First-principles data

Within r²SCAN+SOC, Pt11PdTe6 [P1] (dopants on mutually distant sites) (remark: doubtful: it includes the strain energy of another functional's geometry) is found to have an interaction energy of the pair (negative for attraction) of -0.009 eV.
Within rev-vdW-DF2, Pb10Al2Mg3S15 [P1] (dopants close together) (remark: doubtful: it includes the strain energy of another functional's geometry) is found to have an interaction energy of the pair (negative for attraction) of -0.397 eV.
Ni5SbGe2S8 [P-42m] (middle pair) was studied in HSEsol (remark: doubtful: it includes the strain energy of another functional's geometry), where its interaction energy of the pair (negative for attraction) equals 0.265 eV.
TaZr5Hf2ON7 [P1] (dopants close together) was studied in HSE06 hybrid DFT (remark: doubtful: it includes the strain energy of another functional's geometry), where its interaction energy of the pair (negative for attraction) equals 0.339 eV.
NiZn4P7 [P1] (dopants on mutually distant sites) was studied in r2SCAN meta-GGA (remark: doubtful: the reference from which the result counts may be unsound), where its interaction energy of the pair (negative for attraction) equals -1.112 eV.
Bi2Sr4Rb2O9F [P1] (dopants close together) was studied in HSE06 hybrid DFT (remark: doubtful: it includes the strain energy of another functional's geometry), where its interaction energy of the pair (negative for attraction) equals -2.625 eV.
Within optB88-vdW, Au3Pd9La6Si2Sb10 [P1] (middle pair) (remark: doubtful: it includes the strain energy of another functional's geometry) is found to have an interaction energy of the pair (negative for attraction) of -0.186 eV.
Within HSE06+D3(BJ), Nb9Bi2S16 [C2/m] (far pair) (remark: doubtful: it includes the strain energy of another functional's geometry) is found to have an interaction energy of the pair (negative for attraction) of 0.385 eV.
Within DFT (PBEsol), LuY7AsP3Te4 [Cm] (dopants close together) (remark: doubtful: the reference from which the result counts may be unsound) is found to have an interaction energy of the pair (negative for attraction) of 0.003 eV.
Pt4In7Fe [Amm2] (middle pair) was studied in TM (remark: doubtful: it includes the strain energy of another functional's geometry), where its interaction energy of the pair (negative for attraction) equals -0.069 eV.
Within r2SCAN meta-GGA, Al19MgMo4 [P1] (middle pair) (remark: doubtful: the reference from which the result counts may be unsound) is found to have an interaction energy of the pair (negative for attraction) of 0.200 eV.
Sn6Ti3S6P2Se10 [Cm] (middle pair) was studied in PET-MAD-S 1.6 (machine-learned potential) (remark: doubtful: it includes the strain energy of another functional's geometry), where its interaction energy of the pair (negative for attraction) equals 0.090 eV.